Simulation summary

When a neutral Cl vacancy in AuLa4Cl3 (#166) (chlorine chemical potential at its upper limit) is calculated with r²SCAN+rVV10, the E_form is 3.72 eV.

When a neutral Bi vacancy in Bi2Sn3Sb6 (#166) (bismuth chemical potential at its upper limit) is calculated with r²SCAN+rVV10, the E_form is 0.90 eV.

When a neutral N vacancy in InCa3N3 (#176) (nitrogen chemical potential at its upper limit) is calculated with DFT-r2SCAN, the E_form is 0.83 eV.

We ran DFT-r2SCAN on a neutral O vacancy in bilayer perovskite Rh2Sr3O7 (oxygen chemical potential at its upper limit) and found that its E_form is 2.51 eV.

When a neutral N vacancy in Ga3O3N (#166) (nitrogen chemical potential at its upper limit) is calculated with DFT-r2SCAN, the E_form is 3.43 eV.

When a neutral S vacancy in TaCuRb2S4 (#70) (sulfur chemical potential at its upper limit) is calculated with DFT-r2SCAN, the E_form is 3.76 eV.

When a neutral Sc vacancy in ZrSc3Ge3 (#161) (scandium chemical potential at its upper limit) is calculated with DFT-r2SCAN, the E_form is 2.49 eV.

We ran r²SCAN+rVV10 on a neutral Zr vacancy in ZrGaSe (#129) (zirconium chemical potential at its upper limit) and found that its E_form is 4.19 eV.

We ran r²SCAN+rVV10 on a neutral Ag vacancy in Ag2ZnSnTeSe3 (Cm) (Ag-rich) and found that its E_form is 0.37 eV.

We ran DFT-r2SCAN on a neutral O vacancy in V2ZrCaO8 (#119) (oxygen chemical potential at its upper limit) and found that its E_form is 5.02 eV.

When a neutral O vacancy in MnZnSi2O6 (#14) (oxygen chemical potential at its upper limit) is calculated with r²SCAN+U, the E_form is 5.59 eV.

When a neutral Zn vacancy in Zn3SeS2 (#9) (zinc chemical potential at its upper limit) is calculated with r²SCAN+rVV10, the E_form is 4.11 eV.

We ran r²SCAN+rVV10 on a neutral O vacancy in TiO2(B) (oxygen chemical potential at its upper limit) and found that its E_form is 5.54 eV.

We ran r²SCAN+rVV10 on a neutral Ag vacancy in Ag2BaTe2 (#62) (silver chemical potential at its upper limit) and found that its E_form is 0.27 eV.

We ran r²SCAN+rVV10 on a neutral Ga vacancy in Ag2GaAlSe4 (I-4) (Ga-rich) and found that its E_form is 4.07 eV.

We ran r²SCAN+rVV10 on a neutral Se vacancy in ordered Mg0.8Cd0.2Se (#36) (selenium chemical potential at its upper limit) and found that its E_form is 3.23 eV.